With r2SCAN+rVV10, we obtain for orthorhombic CrClF (Pmmn) a magnetization M of 0.0 Bohr magnetons per atom.

With DFT-r2SCAN, we obtain for rhombohedral Ba2HgMoO6 (R-3) a magnetization M of 0.0 Bohr magnetons per atom.

With vdW-DF-cx, we obtain for SbAsP2Se6 (Cm) a magnetization M of 0.0 Bohr magnetons per atom.

With DFT-r2SCAN, we obtain for orthorhombic ReNiB (Pnma) a magnetization M of 0.0 Bohr magnetons per atom.

Calculations on Li2PdS2 (Cmc21) with DFT-r2SCAN yield a magnetization M of 0.0 Bohr magnetons per atom.

With DFT-HSE06, we obtain for Ca(OH)2 (P-3m1) a magnetization M of 0.0 Bohr magnetons per atom.

With DFT-r2SCAN, we obtain for NbSiSe (P4/nmm) a magnetization M of 0.0 Bohr magnetons per atom.

Calculations on pyrochlore Y2Ti2O7 with r2SCANh yield a magnetization M of 0.0 Bohr magnetons per atom.

With DFT-r2SCAN, we obtain for YPdGa2 (Cmcm) a magnetization M of 0.0 Bohr magnetons per atom.

Calculations on trigonal Fe7Ir8 (P-3m1) with DFT-r2SCAN (remark: the magnetic order is undecided) yield a magnetization M of 0.2 Bohr magnetons per atom.

With DFT-r2SCAN, we obtain for tetragonal ScOs2O6 (P42/mnm) a magnetization M of 0.0 Bohr magnetons per atom.

Calculations on rhombohedral Mn3PtBe (R3m) with DFT-r2SCAN yield a magnetization M of 0.7 Bohr magnetons per atom.

With DFT-r2SCAN, we obtain for tetragonal EuTaW4B4 (P4/m) a magnetization M of 0.0 Bohr magnetons per atom.

Calculations on tetragonal HfSiTe (P4/nmm) with DFT-PBE yield a magnetization M of 0.0 Bohr magnetons per atom.

With DFT-r2SCAN, we obtain for tetragonal Li8CeC (P4/nmm) a magnetization M of 0.0 Bohr magnetons per atom.

With r2SCAN+D4, we obtain for triclinic HfMoO4(TeO3) (P1) a magnetization M of 0.0 Bohr magnetons per atom.

With DFT-r2SCAN, we obtain for tetragonal HfNi6Si (P4/mmm) a magnetization M of 0.0 Bohr magnetons per atom.

Calculations on CsMnTe2 (C2/c) with DFT-PBE yield a magnetization M of 0.0 Bohr magnetons per atom.

With DFT-r2SCAN, we obtain for cubic BaSi2S5 (Fd-3m) a magnetization M of 0.0 Bohr magnetons per atom.

With DFT-r2SCAN, we obtain for tetragonal YMn2P2 (I4/mmm) a magnetization M of 0.0 Bohr magnetons per atom.

Calculations on B2 HfPt (Pm-3m) with DFT-PBE yield a magnetization M of 0.0 Bohr magnetons per atom.

With DFT-r2SCAN, we obtain for orthorhombic BaLa4PtSi4 (Cmcm) a magnetization M of 0.0 Bohr magnetons per atom.

Calculations on trigonal Bi2O2Se (P-3m1) with r2SCAN+D4 yield a magnetization M of 0.0 Bohr magnetons per atom.

Calculations on AgMgVF6 (Imma) with DFT-r2SCAN yield a magnetization M of 0.0 Bohr magnetons per atom.